Computed values

gaseous GaMe(nPr), name: methyl(propyl)gallium | G0W0@ωB97X-D3(BJ)//ωB97X-D3(BJ) (remark: not checked against measurements) | binding energy of occupied level 7 counted down from the HOMO, degenerate levels counted once: 13.0 eV | binding energy of occupied level 8 counted down from the HOMO, degenerate levels counted once: 13.7 eV | binding energy of occupied level 9 counted down from the HOMO, degenerate levels counted once: 13.9 eV | binding energy of occupied level 10 counted down from the HOMO, degenerate levels counted once: 15.2 eV | binding energy of occupied level 11 counted down from the HOMO, degenerate levels counted once: 15.8 eV | binding energy of occupied level 12 counted down from the HOMO, degenerate levels counted once: 19.3 eV
gaseous Ru(MeCp)2, name: bis(methylcyclopentadienyl)ruthenium | G0W0@ωB97X-D3(BJ)//ωB97X-D3(BJ) (remark: not checked against measurements) | binding energy of occupied level 7 counted down from the HOMO, degenerate levels counted once: 12.7 eV | binding energy of occupied level 8 counted down from the HOMO, degenerate levels counted once: 13.1 eV | binding energy of occupied level 9 counted down from the HOMO, degenerate levels counted once: 13.2 eV | binding energy of occupied level 10 counted down from the HOMO, degenerate levels counted once: 13.5 eV | binding energy of occupied level 11 counted down from the HOMO, degenerate levels counted once: 13.9 eV | binding energy of occupied level 12 counted down from the HOMO, degenerate levels counted once: 14.2 eV
gaseous AsEt3, name: triethylarsine | G0W0@ωB97X-D3(BJ)//ωB97X-D3(BJ) | binding energy of occupied level 7 counted down from the HOMO, degenerate levels counted once: 14.8 eV | binding energy of occupied level 8 counted down from the HOMO, degenerate levels counted once: 15.3 eV | binding energy of occupied level 9 counted down from the HOMO, degenerate levels counted once: 17.4 eV
gaseous RhCp(CO)(py), name: carbonyl(cyclopentadienyl)(pyridine)rhodium | G0W0@ωB97X-D3(BJ)//ωB97X-D3(BJ) (remark: not checked against measurements) | binding energy of occupied level 7 counted down from the HOMO, degenerate levels counted once: 10.2 eV | binding energy of occupied level 8 counted down from the HOMO, degenerate levels counted once: 11.2 eV | binding energy of occupied level 9 counted down from the HOMO, degenerate levels counted once: 11.9 eV | binding energy of occupied level 10 counted down from the HOMO, degenerate levels counted once: 12.7 eV | binding energy of occupied level 11 counted down from the HOMO, degenerate levels counted once: 13.4 eV | binding energy of occupied level 12 counted down from the HOMO, degenerate levels counted once: 14.2 eV
gaseous Y(SMe)3, name: tris(methanethiolato)yttrium | G0W0@ωB97X-D3(BJ)//ωB97X-D3(BJ) (remark: not checked against measurements) | binding energy of occupied level 7 counted down from the HOMO, degenerate levels counted once: 15.2 eV | binding energy of occupied level 8 counted down from the HOMO, degenerate levels counted once: 19.6 eV | binding energy of occupied level 9 counted down from the HOMO, degenerate levels counted once: 23.9 eV | binding energy of occupied level 10 counted down from the HOMO, degenerate levels counted once: 32.6 eV
gaseous Ru(C2H4)(CO)4, name: tetracarbonyl(ethylene)ruthenium | G0W0@ωB97X-D3(BJ)//ωB97X-D3(BJ) (remark: not checked against measurements) | binding energy of occupied level 7 counted down from the HOMO, degenerate levels counted once: 14.6 eV | binding energy of occupied level 8 counted down from the HOMO, degenerate levels counted once: 15.5 eV | binding energy of occupied level 9 counted down from the HOMO, degenerate levels counted once: 15.7 eV | binding energy of occupied level 10 counted down from the HOMO, degenerate levels counted once: 15.8 eV | binding energy of occupied level 11 counted down from the HOMO, degenerate levels counted once: 16.0 eV | binding energy of occupied level 12 counted down from the HOMO, degenerate levels counted once: 16.4 eV
gaseous HfCp(OH)2, name: (cyclopentadienyl)dihydroxohafnium | G0W0@ωB97X-D3(BJ)//ωB97X-D3(BJ) (remark: not checked against measurements) | binding energy of occupied level 7 counted down from the HOMO, degenerate levels counted once: 13.2 eV | binding energy of occupied level 8 counted down from the HOMO, degenerate levels counted once: 13.4 eV | binding energy of occupied level 9 counted down from the HOMO, degenerate levels counted once: 13.8 eV | binding energy of occupied level 10 counted down from the HOMO, degenerate levels counted once: 16.2 eV | binding energy of occupied level 11 counted down from the HOMO, degenerate levels counted once: 16.6 eV | binding energy of occupied level 12 counted down from the HOMO, degenerate levels counted once: 17.6 eV
gaseous Hf(NH2)4, name: tetraamidohafnium | G0W0@ωB97X-D3(BJ)//ωB97X-D3(BJ) (remark: not checked against measurements) | binding energy of occupied level 7 counted down from the HOMO, degenerate levels counted once: 25.3 eV
gaseous PS, name: phosphorus monosulfide | G0W0@ωB97X-D3(BJ)//ωB97X-D3(BJ) (remark: not checked against measurements) | binding energy of occupied level 7 counted down from the HOMO, degenerate levels counted once: 16.8 eV | binding energy of occupied level 8 counted down from the HOMO, degenerate levels counted once: 17.6 eV | binding energy of occupied level 9 counted down from the HOMO, degenerate levels counted once: 23.6 eV
gaseous SiCl2(NH3), name: amminedichlorosilicon | G0W0@ωB97X-D3(BJ)//ωB97X-D3(BJ) | binding energy of occupied level 7 counted down from the HOMO, degenerate levels counted once: 14.1 eV | binding energy of occupied level 8 counted down from the HOMO, degenerate levels counted once: 17.2 eV | binding energy of occupied level 9 counted down from the HOMO, degenerate levels counted once: 19.1 eV
gaseous OsCl3, name: osmium trichloride | G0W0@ωB97X-D3(BJ)//ωB97X-D3(BJ) (remark: not checked against measurements) | binding energy of occupied level 7 counted down from the HOMO, degenerate levels counted once: 12.2 eV | binding energy of occupied level 8 counted down from the HOMO, degenerate levels counted once: 12.2 eV | binding energy of occupied level 9 counted down from the HOMO, degenerate levels counted once: 12.4 eV | binding energy of occupied level 10 counted down from the HOMO, degenerate levels counted once: 12.8 eV | binding energy of occupied level 11 counted down from the HOMO, degenerate levels counted once: 13.0 eV | binding energy of occupied level 12 counted down from the HOMO, degenerate levels counted once: 13.3 eV
gaseous Mo(tBu)F5, name: (tert-butyl)pentafluoromolybdenum | G0W0@ωB97X-D3(BJ)//ωB97X-D3(BJ) (remark: not checked against measurements) | binding energy of occupied level 7 counted down from the HOMO, degenerate levels counted once: 14.4 eV | binding energy of occupied level 8 counted down from the HOMO, degenerate levels counted once: 14.5 eV | binding energy of occupied level 9 counted down from the HOMO, degenerate levels counted once: 14.9 eV | binding energy of occupied level 10 counted down from the HOMO, degenerate levels counted once: 15.6 eV | binding energy of occupied level 11 counted down from the HOMO, degenerate levels counted once: 15.9 eV | binding energy of occupied level 12 counted down from the HOMO, degenerate levels counted once: 16.8 eV